crystal	symmetry	theory	result
CaPdZnAl	R3m	r2SCAN meta-GGA	nearest neighbours (Pd–Al) 2.52 Å; nearest neighbours (Zn–Al) 2.62 Å; nearest neighbours (Ca–Pd) 2.93 Å
MnF3	Pm-3m	r²SCAN+U	nearest neighbours (Mn–F) 1.92 Å
Ni<sub>3</sub>V<sub>2</sub>S<sub>8</sub>	Pbam, #55	r2SCAN meta-GGA	nearest neighbours (Ni–S) 2.17 Å; nearest neighbours (V–S) 2.29 Å
La<sub>2</sub>CeSi<sub>2</sub>	P4/mbm, #127	r2SCAN meta-GGA	nearest neighbours (Si–Si) 2.45 Å; nearest neighbours (Ce–Si) 3.20 Å; nearest neighbours (La–Si) 3.21 Å
HfTaMnFe	F-43m, #216	r2SCAN meta-GGA	nearest neighbours (Hf–Fe) 2.67 Å; nearest neighbours (Hf–Mn) 2.67 Å; nearest neighbours (Ta–Mn) 2.67 Å
ScCoIn	Cmcm, #63	r2SCAN meta-GGA	nearest neighbours (Sc–Co) 2.65 Å; nearest neighbours (Co–In) 2.66 Å
SrRh2Ga3	P6/mmm	r2SCAN meta-GGA	nearest neighbours (Rh–Ga) 2.57 Å; nearest neighbours (Sr–Rh) 3.25 Å
MgZrNiCu	F-43m, #216	r2SCAN meta-GGA	nearest neighbours (Mg–Ni) 2.72 Å; nearest neighbours (Zr–Cu) 2.72 Å
C<sub>11</sub>H<sub>17</sub>FN<sub>8</sub>O<sub>3</sub>	P-1, #2	r²SCAN+rVV10	nearest neighbours (H–N) 1.01 Å; nearest neighbours (C–H) 1.08 Å; nearest neighbours (C–O) 1.24 Å; nearest neighbours (C–N) 1.32 Å; nearest neighbours (C–C) 1.35 Å; nearest neighbours (C–F) 1.35 Å
BaSr<sub>19</sub>	P4/mmm, #123	r2SCAN meta-GGA	nearest neighbours (Sr–Sr) 4.32 Å; nearest neighbours (Ba–Sr) 4.33 Å
Co4SnSb12	Im-3	r2SCAN meta-GGA	nearest neighbours (Co–Sb) 2.55 Å; nearest neighbours (Sn–Sb) 3.36 Å
Ba<sub>2</sub>Sr	Immm, #71	r2SCAN meta-GGA	nearest neighbours (Ba–Ba) 4.31 Å; nearest neighbours (Sr–Sr) 4.31 Å
Rb<sub>8</sub>Bi<sub>2</sub>Se	Immm, #71	r²SCAN+rVV10	nearest neighbours (Rb–Se) 3.40 Å; nearest neighbours (Rb–Rb) 3.66 Å; nearest neighbours (Rb–Bi) 3.78 Å
YMgPd2	P4/mmm	r2SCAN meta-GGA	nearest neighbours (Mg–Pd) 2.81 Å; nearest neighbours (Y–Pd) 2.99 Å
MoO<sub>3</sub>	P6<sub>3</sub>/m, #176	r2SCAN meta-GGA	nearest neighbours (Mo–O) 1.67 Å
CsNiPS<sub>4</sub>	I4/mcm, #140	r²SCAN+rVV10	nearest neighbours (P–S) 2.05 Å; nearest neighbours (Ni–S) 2.20 Å; nearest neighbours (Cs–S) 3.59 Å
LiMgSeI	R3m, #160	r²SCAN+rVV10	nearest neighbours (Li–Se) 2.48 Å; nearest neighbours (Mg–Se) 2.56 Å; nearest neighbours (Li–I) 2.73 Å
Na<sub>2</sub>Pb(OH)<sub>6</sub>	R-3, #148	r²SCAN+rVV10	nearest neighbours (O–H) 0.97 Å; nearest neighbours (Pb–O) 2.18 Å; nearest neighbours (Na–O) 2.37 Å
LiSr<sub>2</sub>PtO<sub>6</sub>	P2<sub>1</sub>/c, #14	r2SCAN meta-GGA	nearest neighbours (Pt–O) 1.91 Å; nearest neighbours (Li–O) 2.05 Å; nearest neighbours (Sr–O) 2.55 Å
KInSi<sub>2</sub>O<sub>6</sub>	C2/c, #15	r2SCAN meta-GGA	nearest neighbours (Si–O) 1.59 Å; nearest neighbours (In–O) 2.12 Å; nearest neighbours (K–O) 2.68 Å
Ba2PtGaN	P21/m	r²SCAN+rVV10	nearest neighbours (Ga–N) 1.92 Å; nearest neighbours (Pt–Ga) 2.49 Å; nearest neighbours (Ba–N) 2.59 Å
BaEu<sub>2</sub>(PO<sub>4</sub>)<sub>2</sub>	R-3m, #166	r2SCAN meta-GGA	nearest neighbours (P–O) 1.54 Å; nearest neighbours (Eu–O) 2.57 Å; nearest neighbours (Ba–O) 2.68 Å
Hf2FeCo2IrAl2	P-4m2	r2SCAN meta-GGA	nearest neighbours (Hf–Co) 2.61 Å; nearest neighbours (Hf–Fe) 2.61 Å; nearest neighbours (Co–Al) 2.62 Å; nearest neighbours (Fe–Al) 2.62 Å; nearest neighbours (Ir–Al) 2.66 Å
Ag3CeF8	R-3m, rhombohedral	r2SCAN meta-GGA	nearest neighbours (Ce–F) 2.25 Å; nearest neighbours (Ag–F) 2.29 Å